DFT results

We ran PBE+D3(BJ) on a sheet of In2SeS and found that its mean in-plane Young's modulus of the sheet is 50.31 N/m.
We ran PBE on NbTiSi2 in Pmmm and found that its lowest optical phonon at the zone centre (negative if imaginary) is -69.87 cm⁻¹.